First-principles data

formula; symmetry; system; method; result
tetragonal intermetallic WPd3; No. 139; (1 0 0) facet, 3.8 Å thick film; PBEsol; WF 5.18 eV
tetragonal intermetallic MgTiZn2; No. 123; neutral Ti_Zn, supercell size: 32 atoms; HSEsol; electronic density of states near the Fermi level (within about 0.4 eV) 0.430 states/eV per atom
RuNi; P3m1; (11-20) surface, 5.3 Å film; PBEsol; "electronic density of states near the Fermi level (within about 0.2 eV) 1.700 states/eV per atom; spin polarisation of the electronic states near the Fermi level -15.25 %; largest local spin magnetic moment μ_spin 0.620 Bohr magnetons"
rhombohedral InZnAsSe; No. 160; -; HSE06; "calculated lowest direct bandgap 0.947 eV; hole effective mass (harmonic mean over directions) 0.163 m_0"